CaMgIn in Pnma, no. 62, (001) face, 4.4 Å thin film; HSE; density of states N(E) averaged over approximately EF ± 0.2 eV: 0.908 states/eV per atom
Ni2AuCu8 in C2/m, no. 12, (001) face, 5.5 Å thin film; GGA-PBEsol; density of states N(E) averaged over approximately EF ± 0.2 eV: 0.541 states/eV per atom
Sc4NbCo5 in P4/mmm; r2SCAN+rVV10; density of states N(E) averaged over approximately EF ± 0.2 eV: 0.445 states/eV per atom; spin polarization near the Fermi level: 51.43 %; maximum site-projected spin moment: 1.334 μ_B
Hf6CuAs2 in P-62m, (10-10) surface, 12.7 Å film; r²SCAN; density of states N(E) averaged over approximately EF ± 0.2 eV: 0.826 states/eV per atom
NbCu2, film with its surfaces parallel to the (110) planes, roughly 10 Å in thickness, a {100} face of the cubic parent, outermost copper substituted with cobalt; HSE; density of states N(E) averaged over approximately EF ± 0.2 eV: 0.482 states/eV per atom
MnAuAg in I4mm, no. 107, (110) face, 9.4 Å thin film; LDA; density of states N(E) averaged over approximately EF ± 0.2 eV: 0.546 states/eV per atom; spin polarization near the Fermi level: -39.23 %; maximum site-projected spin moment: 4.089 μ_B
FePtNi, film with its surfaces parallel to the (100) planes, thickness: approx. 8 Å, indexing: ordered cell, substitution: Pd for outermost Fe; MS-PBEl; density of states N(E) averaged over approximately EF ± 0.2 eV: 0.684 states/eV per atom; spin polarization near the Fermi level: -51.29 %; maximum site-projected spin moment: 3.157 μ_B
Ag2Al3 in R-3m, no. 166; OFR2; density of states N(E) averaged over approximately EF ± 0.2 eV: 0.336 states/eV per atom
Co (cobalt metal), film with its surfaces parallel to the (0001) planes, ~10 Å thick, outermost Co replaced by Rh; GGA-PBEsol (remark: doubtful); density of states N(E) averaged over approximately EF ± 0.2 eV: 1.333 states/eV per atom
Ti3Ta2Ru4Co in P4mm, no. 99; GGA-PBEsol; density of states N(E) averaged over approximately EF ± 0.2 eV: 0.886 states/eV per atom; modulus of rigidity (Hill average): 80.80 GPa; isotropic Young's modulus in the Voigt–Reuss–Hill (VRH) scheme: 217.9 GPa; elastic stiffness coefficient c11: 372.6 GPa; elastic stiffness coefficient c12: 147.3 GPa; elastic stiffness coefficient c13: 198.9 GPa
W3Mo2 in Fmmm, (010) surface, 8.9 Å film; optB88-vdW (remark: doubtful); density of states N(E) averaged over approximately EF ± 0.2 eV: 0.859 states/eV per atom
TaMoS4 in Pc, no. 7, nanosheet, thickness of 2 layers; r2SCAN+D3(BJ); density of states N(E) averaged over approximately EF ± 0.2 eV: 0.451 states/eV per atom
Co3Cu, (11-20) film, about 7 Å thick ({110} on the underlying cubic axes); AM05; density of states N(E) averaged over approximately EF ± 0.2 eV: 1.029 states/eV per atom; spin polarization near the Fermi level: -70.06 %; maximum site-projected spin moment: 1.825 μ_B
La2IrPd in P21/m; r²SCAN; density of states N(E) averaged over approximately EF ± 0.2 eV: 0.540 states/eV per atom
YHfN2 in R-3m, no. 166, (11-20) face, 8.2 Å thin film; GGA-PBEsol; density of states N(E) averaged over approximately EF ± 0.2 eV: 0.415 states/eV per atom
LaRhAl2 in Cmcm, no. 63, (110) face, 11.8 Å thin film; r2SCAN+SOC; density of states N(E) averaged over approximately EF ± 0.2 eV: 0.701 states/eV per atom
RuB in P-6m2, (11-20) surface, 9.9 Å film; WC; density of states N(E) averaged over approximately EF ± 0.2 eV: 0.467 states/eV per atom
TiAuAl in P-6m2, no. 187; rev-vdW-DF2; density of states N(E) averaged over approximately EF ± 0.2 eV: 0.811 states/eV per atom; mean Fermi velocity ⟨vF⟩: 3.002 10⁵ m/s
Rh3Sn in I4/mmm; WC; density of states N(E) averaged over approximately EF ± 0.2 eV: 1.338 states/eV per atom; mean Fermi velocity ⟨vF⟩: 1.990 10⁵ m/s
HfTiCu in P4/nmm, (100) surface, 7.6 Å film; optB88-vdW; density of states N(E) averaged over approximately EF ± 0.2 eV: 1.188 states/eV per atom
Co2CuAl3 in P4/mmm, (110) surface, 4.0 Å film; r²SCAN; density of states N(E) averaged over approximately EF ± 0.2 eV: 0.475 states/eV per atom; maximum site-projected spin moment: 1.299 μ_B
Al2VO5 in Cmcm, no. 63, (010) face, 9.3 Å thin film; r²SCAN; density of states N(E) averaged over approximately EF ± 0.2 eV: 0.164 states/eV per atom; spin polarization near the Fermi level: 100 %; maximum site-projected spin moment: 1.232 μ_B
CrRh5 in Cmmm, (010) surface, 22.4 Å film; GGA-PBEsol; density of states N(E) averaged over approximately EF ± 0.2 eV: 1.073 states/eV per atom; spin polarization near the Fermi level: 20.58 %; maximum site-projected spin moment: 1.269 μ_B
Ta8Ru in I4/mmm, no. 139; r2SCAN+SOC; density of states N(E) averaged over approximately EF ± 0.2 eV: 0.928 states/eV per atom